According to r2SCAN+rVV10, a two-dimensional crystal of tantalum sulfide (TaS₂) (2L, parallel orientation, S eclipsing S) has a workfunction of 5.1 eV.